First-principles data

Compound & Theory & Remark & Result \\
\hline
film of β-W(110) on pyrochlore Lu$_{2}$Sn$_{2}$O$_{7}$(110) & r2SCAN+rVV10 & this method failed a lab check: work of separation & ideal work of separation 2.44 J m⁻² \\
I4/mmm Sr3Ti2O7(001) on P42/mnm SnO2(100) & r2SCAN+rVV10 with HSE06 band edges & - & valence band step from SnO$_{2}$ to Sr$_{3}$Ti$_{2}$O$_{7}$ 2.64 eV; conduction band step from SnO$_{2}$ to Sr$_{3}$Ti$_{2}$O$_{7}$ 3.24 eV \\
film of orthorhombic NiGe(001) on monoclinic ScTaO$_{4}$(010) & r2SCAN+rVV10 & - & minimum distance across the interface d$_{min}$ 1.97 Å; interfacial dipole shift 0.954 eV \\
a-SiO$_{2}$ with a CaIr overlayer & r2SCAN with HSE06 band edges & a learned potential made the glass; doubtful & p-SBH 6.18 eV \\
P4/mmm FePt(101) on C2/c Nb2O5(100) & r2SCAN+rVV10 & - & minimum distance across the interface d$_{min}$ 1.91 Å; interfacial dipole shift -0.324 eV \\
film of tetragonal FePt(101) on TiSi$_{2}$(001) [Fddd] & r2SCAN+rVV10 & - & ideal work of separation 4.19 J m⁻²; minimum distance across the interface d$_{min}$ 2.44 Å; ΔΦ (FePt relative to TiSi$_{2}$) 1.29 eV \\
film of cubic SrF$_{2}$(111) on rhombohedral Sb$_{2}$TeSe$_{2}$(0001) & r2SCAN+rVV10 & - & ideal work of separation 0.255 J m⁻²; minimum distance across the interface d$_{min}$ 3.63 Å \\
film of α-Al(100) on cubic MgTe$_{2}$(100) & r2SCAN+rVV10 & this method failed a lab check: work of separation & ideal work of separation 0.721 J m⁻² \\